First-principles data

lithium sodium silver iodide (LiNaAg2I4) [I-42m]
functional: MS-B86bl
remark: doubtful: it includes the strain energy of another functional's geometry
formation energy: -0.75 eV per atom